DFT-LDA run on Sr₂SnSiGe [Pm] finished: near-Fermi-level density of states (DOS, window half-width ≈ 0.4 eV) = 0.392 states/eV per atom
DFT (PBEsol) run on MnVCo₆Ga₄ [C2/m] finished: near-Fermi-level density of states (DOS, window half-width ≈ 0.4 eV) = 0.643 states/eV per atom, spin polarization around the Fermi energy = 30.58 %, max. atomic spin moment ms = 2.892 Bohr magnetons